First-principles data

According to AM05, PdCu3 [Pmm2] has an electronic density of states near the Fermi level (within about 0.2 eV) of 0.324 states/eV per atom and a Fermi velocity averaged over the Fermi surface of 7.067 10⁵ m/s.
At the optPBE-vdW level, LiHSe [Ama2] shows a calculated band gap Eg of 2.63 eV.
At the DD-RSH-CAM level, MoN2 [P-6m2] (16 GPa) shows a calculated band gap Eg of 1.31 eV.
At the PBEsol+SOC level, Ta2MnFeRu4 [I4/mmm] shows a magnetic moment per atom of 0.95 μ_B/atom.